{"compound": "the midpoint of the slip by 1/6[11-2] on (111) in a random fcc Cu0.917Si0.083 alloy", "system": "without segregation", "method": "DFT (r2SCAN)", "remark": "rough", "expansion normal to the fault [Å]": 0.05}
{"compound": "isolated system of one neutral magnesium atom and one neutral lutetium atom", "system": "most stable electronic state found, plus sign indicates excess positive charge on the Lu side", "method": "scalar-relativistic r2SCAN", "dipole moment (0.6 Å apart) [D]": -0.34, "dipole moment (0.7 Å apart) [D]": 0.88, "dipole moment (0.8 Å apart) [D]": 1.09, "dipole moment (0.9 Å apart) [D]": 2.66, "dipole moment (1 Å apart) [D]": 2.99, "dipole moment (1.1 Å apart) [D]": 3.15}
{"compound": "GaCl3/β-Si3N4(0001) adsorption system with site densities of 6.0 per nm² for NH2 and 6.0 per nm² for NH", "system": "0.67 intact molecules per nm²", "method": "r2SCAN+rVV10", "remark": "not checked against measurements; counts from the monomer, though the vapour can be largely dimers", "adsorption energy (negative if bound) [eV]": -2.10}
{"compound": "the gas-phase dissociative electron attachment e⁻ + TaF5(NCMe) → TaF4(NCMe) + F⁻", "system": "NCMe: acetonitrile", "method": "PBE0-D3(BJ)//ωB97X-D3(BJ)", "remark": "not checked against measurements", "thermochemical threshold energy at 0 K [eV]": 2.85}
{"compound": "PtAg3", "space_group": "Pm-3m", "system": "single-crystalline, (001) top surface, in-plane current with I ⟂ [100], specularity parameter p = 0 at all surfaces", "method": "r2SCAN + a Boltzmann size-effect model", "remark": "not checked against measurements; its bulk resistivity comes from a calculation that missed its lab check", "thin-film resistivity at 295 K (5 nm thick) [μΩ cm]": 11.0, "thin-film resistivity at 295 K (10 nm thick) [μΩ cm]": 7.11, "thin-film resistivity at 295 K (20 nm thick) [μΩ cm]": 4.96}
{"compound": "gas-phase ion-pair formation e⁻ + SiMe3(OPh) → SiMe2(OPh)⁺ + CH3⁻ + e⁻", "method": "ωB97M-V//ωB97X-D3(BJ)", "remark": "not checked against measurements", "thermochemical threshold energy at 0 K [eV]": 9.93}
{"compound": "SiF2I_ads → SiFI_ads + F_ads step on the Ru/Si-terminated surface of CsCl-type RuSi(110)", "method": "harmonic transition-state theory on optB88-vdW//rev-vdW-DF2", "remark": "the same calculation in rev-vdW-DF2 missed its lab check on barriers", "log10 of the forward rate constant in s⁻¹ (200 °C)": 0.8, "log10 of the forward rate constant in s⁻¹ (300 °C)": 2.9, "log10 of the forward rate constant in s⁻¹ (400 °C)": 4.3, "log10 of the backward rate constant in s⁻¹ (300 °C, per site at unit coverages)": 10.8}
{"compound": "gas-phase reaction e + WHCl3 → WHCl2 + Cl⁺ + 2e", "method": "PBE0-D3(BJ)//ωB97X-D3(BJ)", "remark": "not checked against measurements", "thermochemical threshold energy at 0 K [eV]": 17.25}
{"compound": "WSi2", "space_group": "I4/mmm", "system": "silver impurity atoms dissolved, chemical-potential range limited by precipitation of the pure elements or by vacancies forming spontaneously, without other compounds as competing phases", "method": "optB86b-vdW on r2SCAN geometries", "remark": "not checked against measurements; may not be converged with the cell's size; this route is in doubt", "equilibrium activation energy of diffusion as an interstitial, from its most stable site (W-rich) [eV]": 7.32, "equilibrium activation energy of diffusion as an interstitial, from its most stable site (Si-rich) [eV]": 6.86}
{"compound": "BPSG with an atomic ratio B:P:Si = 3:2:14 (modeled as Si28B6P4O75)", "system": "reaction Si-O + H2 → Si-H + H-O of one molecule with one Si-O bond, unreacted host alone, at one 1.61 Å bond selected for a low saddle-point energy, between the attacked Si (bonded to 4 O) and the leaving O (bonded to 2 Si, bond angle 149°)", "method": "r2SCAN+rVV10", "remark": "the glass is a bond-switching model", "Bader charge of the attacked Si [e]": 3.28, "Bader charge of the leaving O [e]": -1.62}
{"compound": "pristine (010) facet of Pnma NiSi (smallest lattice constant b)", "system": "surface Ni atom (bonded to 4 Si, and to Cl of the adsorbate; 0.2 Å above the adsorbate-free surface's top heavy atom; one of 2 alike) beside intact adsorbed SiCl4, adsorption density 0.89 nm⁻²", "method": "r2SCAN+rVV10", "remark": "the thin slab distorts; the surface is metastable, as it has a lower form; at best metastable, as a reacted form is lower", "shortest bond length Ni-Si [Å]": 2.25, "longest bond length Ni-Si [Å]": 2.37, "bond length Ni-Cl (to the adsorbate) [Å]": 2.34}
{"compound": "hydroxylated monoclinic HfO2(001), with 7.6 bridging OH per nm²", "system": "Hf atom (in C6H18HfN3; bonded to 3 N, and to 3 O of the surface) of the adsorbed product of the step O-H* + Hf(NMe2)4 → O-Hf(NMe2)3* + HNMe2, coverage 0.95 per nm²", "method": "r2SCAN ΔSCF on r2SCAN+rVV10 geometries", "remark": "its lab check passed, but had no case like this; the product may have lower forms; less sure for a transition metal in a compound", "core-level Hf 4f7/2 binding-energy shift (relative to the substrate's own line) [eV]": -0.81, "initial-state part of the Hf 4f7/2 shift (relative to the substrate's own line) [eV]": -0.87, "final-state (screening) part of the Hf 4f7/2 shift (relative to the substrate's own line) [eV]": 0.06}